Simulation summary

crystal & space group & case & theory & remark & electron affinity χ [eV] \\
\hline
SnNaBr₃ & - & ultrathin sheet & r2SCAN+D3(BJ)+SOC & - & 3.86 \\
zinc molybdate (ZnMoO$_{4}$) & C2/c, no. 15 & sheet, 2 ML & r²SCAN & - & 4.89 \\
Y2CS & P63/mmc & (11-20) surface, 7.3 Å film & PBEsol & - & 2.37 \\
InGa2Al2N5 & I4mm & (110) surface, 8.6 Å film & PBEsol & - & 3.66 \\
Ca$_{2}$Ti$_{2}$SnO$_{8}$ & C2/m, no. 12 & (1 1 0) surface, 5.3 Å thick & r²SCAN & - & 3.43 \\
MgCd$_{2}$S$_{3}$ & Cmc2$_{1}$, no. 36 & (1 0 0) surface, 12.2 Å thick & HSE06 & - & 3.74 \\
LiSb3O4Cl2 & Amm2 & (110) surface, 5.6 Å film & PBEsol+D3 & doubtful: the cell's symmetry or starting geometry may have kept it from a lower structure & 3.03 \\
RbGeF$_{2}$Cl & P2$_{1}$/m, no. 11 & (0 1 0) surface, 18.0 Å thick & optB88-vdW & - & 2.39 \\